Simulation summary

crystal  symmetry  system  functional  remark  result
nickel palladium zinc arsenide NiPdZn2As2  P-4m2  -  LDA  -  mean density of states in a window of roughly ±0.4 eV centred on EF 0.307 states/eV per atom
scandium yttrium aluminum nitride ScY2AlN4  R-3m  -  LDA  doubtful: it includes the strain energy of another functional's geometry  ΔHf -1.87 eV per atom
Sr2AgCuO4  C2/m  -  MACE-MPA-0 (machine-learned potential)  -  volume per atom 15.3 Å^3/atom
MgPb3S4  C2/m  -  TM  -  hole eff. mass (directional harmonic avg.) 0.250 m_e
Ba2CuAgCd2S5  Cm  +0.75% biaxial strain parallel to (001)  HSE06  -  d_max from Cu to its first coordination shell 2.331 Å; perpendicular strain ε⊥ along the (001) normal -0.840 %
Li2CaSiSe4  I-4  -  PBEsol  without LO-TO splitting  ω_max(Γ) 406 cm⁻¹
Pb2Ge3C  Cm  using the Sn2Ge3C cell parameters  r2SCAN+SOC  -  mean density of states in a window of roughly ±0.2 eV centred on EF 0.081 states/eV per atom
calcium palladium gold phosphide Ca2PdAuP2  P-6m2  -  HSEsol+SOC  -  mean density of states in a window of roughly ±0.2 eV centred on EF 0.144 states/eV per atom
Hf2SnGeO8  Cmm2  -  HSE06  -  theoretical min. direct gap 4.333 eV
barium strontium copper oxide BaSrCu4O6  C2/m  -  MACE-MPA-0 (machine-learned potential)  -  modulus of rigidity (Hill average) 42.30 GPa; VRH-averaged elastic modulus E 108.2 GPa; ω_max(Γ) of the simulation cell 558.5 cm⁻¹; energy of mixing ΔE_mix (reference states: SrCu2O3 and BaCu2O3, both in space group Cmmm) 10.90 meV/atom; Hill-averaged Poisson ratio 0.279; polycrystalline longitudinal sound velocity 5.051 km s⁻¹
cesium rubidium zinc selenide CsRbZnSe  F-43m  -  PBEsol+D3(BJ)  -  lowest q = 0 optical phonon frequency ν_opt (minus sign if imaginary) 65.02 cm⁻¹; one-third of the trace of the high-frequency dielectric tensor 7.191; long-wavelength index of refraction (isotropic average) 2.682; Δn (ne − no) 0.000
Nb3VC2N2  Pmm2  -  PBEsol  -  K0 308 GPa